DFT results

r2SCAN predicts that HfO2 in Pca21, #29 (polar orthorhombic structure with a > c > b, (001) plane sheared in the [010] direction, all other stresses relaxed to zero) has a separation of the hafnium–oxygen neighbours most extended by the load when sheared to 0% strain of 2.227 Å, a separation of the hafnium–oxygen neighbours most extended by the load when sheared to 1.4% strain of 2.238 Å, a separation of the hafnium–oxygen neighbours most extended by the load when sheared to 3.5% strain of 2.258 Å, a separation of the hafnium–oxygen neighbours most extended by the load when sheared to 7% strain of 2.301 Å, a separation of the hafnium–oxygen neighbours most extended by the load when sheared to 8.8% strain of 2.331 Å and a separation of the hafnium–oxygen neighbours most extended by the load when sheared to 10.5% strain of 2.376 Å.